First-principles data

At the HSE12s level, the (100) surface of TiGeO4 (space group C2/m) (4.7 Å film) shows a calculated energy gap of 3.90 eV.